1. Sc5As4Se (I4/m), neutral scandium self-interstitial, 30-atom cell: GGA-PBEsol electronic DOS in a window of about ±0.4 eV centered on the Fermi energy 0.427 states/eV per atom